Crystal & Symmetry & Method & Remark & Formation energy [eV/atom] & measured \\
\hline
RuScBa$_2$O$_6$ & Fm$\bar{3}$m, #225 & DFT-LDA & not the ground state; doubtful & -2.91 & - \\
CsKGe2F6 & Pm & SevenNet-l3i5+D3(BJ) (machine-learned potential) & - & -2.55 & - \\
fluorite-type LuH2 & Fm-3m & LAK & - & -0.73 & formation enthalpy = -208 kJ/mol, or -0.719 eV/atom \\
LaRuAsO & P4/nmm & DFT (PBEsol) & - & -1.93 & - \\
Y4HfZrP6 & Cmmm & DFT (PBEsol) & doubtful: it relaxed to a cell whose proportions differ from the given one's by over 8% & -1.57 & - \\
AlCu$_4$Ti & F$\bar{4}$3m, #216 & DFT-LDA & - & -0.13 & - \\
NbHf$_3$CN$_3$ & Pm$\bar{3}$m, #221 & OFR2 & - & -1.62 & - \\
ordered CdS$_{0.2}$Se$_{0.8}$ & R3m, #160 & PET-OMAD-S (machine-learned potential) & - & -0.57 & - \\
In$_4$PBiSb$_2$ & Amm2, #38 & AM05 & - & -0.05 & - \\
RbBaAs & P63/mmc & WC & - & -0.76 & - \\
AlWS$_4$ & Cmmm, #65 & DFT-LDA & - & -0.73 & - \\
ordered Au$_2$Te$_{0.5}$Se$_{2.5}$ & I4/m, #87 & HSE06 hybrid DFT & - & 0.13 & - \\
AgTlSnCl6 & P312 & SevenNet-l3i5 (machine-learned potential) & - & -0.91 & - \\
Zr$_2$BTe & R$\bar{3}$m, #166 & PET-OMat-S (machine-learned potential) & - & -0.78 & - \\
Zn$_3$AuPt$_2$ & P4/mmm, #123 & MACE-MPA-0 (machine-learned potential) & - & -0.45 & - \\
AlTiIrNb & F$\bar{4}$3m, #216 & DFT (PBEsol) & not the ground state & -0.45 & - \\
Sn$_3$Zr$_2$S$_{10}$ & P$\bar{3}$m1, #164 & rVV10 & - & -0.98 & - \\
Rh$_5$W$_3$ & Amm2, #38 & HSE06 hybrid DFT & - & -0.25 & - \\
Ga5NP3As & R3m & HSE06 hybrid DFT & doubtful: it includes the strain energy of another functional's geometry & -0.32 & - \\
Sn$_2$Au$_3$AgPd$_6$ & Cm, #8 & r2SCAN meta-GGA & - & -0.32 & - \\
Ca$_3$SbBrCl$_2$ & P4/mmm, #123 & r2SCAN meta-GGA & - & -2.11 & - \\
Be$_2$SrPAs & I4mm, #107 & HSE06 hybrid DFT & - & -0.75 & - \\
Ge$_4$Se$_2$STe & Cmmm, #65 & rSCAN & doubtful: it includes the strain energy of another functional's geometry & -0.09 & - \\
SnIrNb & F$\bar{4}$3m, #216 & r2SCAN meta-GGA & - & -0.67 & - \\
NiBaGe & Pnma, #62 & SevenNet-0 (machine-learned potential) & - & -0.49 & - \\
Ca$_2$SrTe$_3$ & P$\bar{3}$m1, #164 & DFT-LDA & - & -1.72 & - \\
AlIn$_6$As$_6$Sb & R3m, #160 & DFT-LDA & doubtful: it includes the strain energy of another functional's geometry & -0.20 & - \\
Bi$_2$OS$_2$ & C2/m, #12 & DFT (PBEsol) & doubtful: it includes the strain energy of another functional's geometry & -0.66 & - \\
AlRh$_2$Li & Fm$\bar{3}$m, #225 & DFT-LDA & - & -0.66 & - \\
BaNiRhP2 & I-4m2 & DFT-LDA & - & -0.92 & - \\
Cd$_3$ZnS$_2$Se$_2$ & R3m, #160 & DFT (PBEsol) & - & -0.49 & - \\
MgIrZn2 & I-4m2 & HSE06 hybrid DFT & doubtful: it includes the strain energy of another functional's geometry & -0.30 & - \\